1. Cs2RbAlCl6 (#225), Sr_{Rb} center, 1 out of 4: HSE06 calculated widest gap near the Fermi level 5.617 eV, calculated gap between filled and empty levels 0.000 eV
2. zinc-blende AlSb, Ge_{Al} center, 1 out of 27: HSE06 (remark: doubtful: the k-mesh, or the interpolation on it, may be too coarse) calculated widest gap near the Fermi level 0.520 eV, net spin moment of the cell 1 μB, largest spin moment on one atom 0.131 μB [measured: undoped AlSb (cubic, F-43m): band gap 1.62 eV (298 K)]
3. Ag2ZnSiO4 (#7), Ir_{Ag} center (site 2 of 2), 1 out of 8: PBEsol calculated widest gap near the Fermi level 0.313 eV, calculated gap between filled and empty levels 0.313 eV
4. Ga5AlAs3Sb3 (Cm): HSE06 calculated widest gap near the Fermi level 0.974 eV, calculated gap between filled and empty levels 0.974 eV
5. ZrMo2O8 (#12), W_{Mo} center, 1 out of 8: HSE06 (remark: doubtful: the cells may differ in a second way, such as a distortion that only some of them made, so their differences needn't come from the stated change) calculated widest gap near the Fermi level 4.530 eV, calculated gap between filled and empty levels 4.530 eV
6. ScInN2 (P3m1), Y substituting for Sc (site 2 of 2), 1 in 8: r²SCAN calculated widest gap near the Fermi level 1.492 eV, calculated gap between filled and empty levels 1.492 eV
7. Mg2InSbN4 (#31), Bi_{Mg} center, 1 out of 8: HSE06 calculated widest gap near the Fermi level 1.151 eV, calculated gap between filled and empty levels 0.000 eV
8. Ba2SiTe4 (#11): TM calculated widest gap near the Fermi level 1.306 eV, calculated gap between filled and empty levels 1.306 eV